Calculated properties

Ba8I4SSeTe2 (Immm) | PBEsol | volume per atom 38.6 Å³/atom
In4Ni2Sc3 (P-6), Cd_In (11-fold site), 1 in 12 | optPBE-vdW (remark: doubtful: it includes the strain energy of another functional's geometry) | substitution energy E_sub 0.07 eV